First-principles data

NiPd3Co3 (R3m, No. 160) / PET-OMat-S (machine-learned potential) / bulk modulus B_0: 184 GPa
Mo3W2V3 (Immm, No. 71) / PET-OMAD-S (machine-learned potential) / bulk modulus B_0: 236 GPa
BZrN2Cl (I-4m2) / PET-MAD-S 1.6 (machine-learned potential) / bulk modulus B_0: 146 GPa
Al3Ni2CoZr3 (P-62m, No. 189) / HSE06 hybrid DFT / bulk modulus B_0: 150 GPa
antiperovskite Sr3NBi / PET-MAD-S 1.6 (machine-learned potential) / bulk modulus B_0: 45 GPa
CuPd8 (I4/mmm, No. 139) / PET-OMat-S (machine-learned potential) / bulk modulus B_0: 158 GPa
TiSbP3 (Pm, No. 6) / HSE06 hybrid DFT / bulk modulus B_0: 93 GPa
AlGa2Zr (I-4m2, No. 119) / MACE-MPA-0 (machine-learned potential) / bulk modulus B_0: 97 GPa
AgIrGe2 (Pmn21, No. 31) / MACE-MPA-0 (machine-learned potential) / bulk modulus B_0: 118 GPa
AlCsTe2 (C2/c, No. 15) / HSE06 hybrid DFT / bulk modulus B_0: 10 GPa
WNbTa4 (P4/mmm, No. 123) / GGA-PBEsol / bulk modulus B_0: 221 GPa
SbAsP6 (R3) / GGA-PBEsol / bulk modulus B_0: 40 GPa
PbCoLaGeSi (Imm2, No. 44) / GGA-PBEsol / bulk modulus B_0: 92 GPa
PdIrLa2 (Amm2, No. 38) / PET-MAD-S 1.6 (machine-learned potential) / bulk modulus B_0: 72 GPa
Sn8AgCu (C222, No. 21) / GGA-PBEsol / bulk modulus B_0: 60 GPa
Nb6CoRh (Pm-3) / GGA-PBEsol / bulk modulus B_0: 214 GPa
Cd2PdMn3Ti2 (Fmmm, No. 69) / PET-OMat-S (machine-learned potential) / bulk modulus B_0: 102 GPa
IrSr2Ge (Amm2, No. 38) / GGA-PBEsol / bulk modulus B_0: 46 GPa
HfRuNiSi2 (I-4m2) / GGA-PBEsol / bulk modulus B_0: 203 GPa
CuPt8 (I4/mmm, No. 139) / EAM (force field) / bulk modulus B_0: 280 GPa
Ni5Hg (Cmmm) / GGA-PBEsol / bulk modulus B_0: 195 GPa
SrKBrI2 (Cmcm, No. 63) / GGA-PBEsol / bulk modulus B_0: 16 GPa
GaNi2V (I4/mmm, No. 139) / GGA-PBEsol / bulk modulus B_0: 206 GPa
MoTi4HfN6 (C2/m, No. 12) / GGA-PBEsol / bulk modulus B_0: 296 GPa
LuSeH (P-6m2, No. 187) / PET-OMAD-S (machine-learned potential) / bulk modulus B_0: 91 GPa
Sn6AuCo (R-3, No. 148) / GGA-PBEsol / bulk modulus B_0: 70 GPa
Cs4HgP2 (R-3m) / SevenNet-l3i5 (machine-learned potential) / bulk modulus B_0: 9 GPa
Li2MgCoF6 (R3) / MACE-MPA-0 (machine-learned potential) / bulk modulus B_0: 64 GPa
Sc4Ag2ZnCd (C2/m) / PET-OMat-S (machine-learned potential) / bulk modulus B_0: 73 GPa
AlMg2NaSe4 (I-42m, No. 121) / MACE-MPA-0 (machine-learned potential) / bulk modulus B_0: 39 GPa
Zn2CoSc3 (P4/mmm, No. 123) / r2SCAN meta-GGA / bulk modulus B_0: 87 GPa
NaRhS2 (P-3m1) / GGA-PBEsol / bulk modulus B_0: 73 GPa